Calculations on a neutral Be atom on Ga's site in clean (11-20) surface of GaN (lateral cell area of 1.14 nm²) with RPBE//r2SCAN+rVV10 (remark: r2SCAN+rVV10 missed its lab check; may include the trapping of the dopant's carrier) yield a segregation energy E(top atomic layer) − E(atomic layer 5) of -0.67 eV, a layer-5-to-layer-2 segregation energy, counting atomic layers (negative means favourable) of -0.15 eV, an energy change on moving the solute from the fifth to the third atomic layer (negative if favourable) of -0.04 eV and a segregation energy from the fifth atomic layer to the fourth atomic layer (negative if favourable) of -0.02 eV.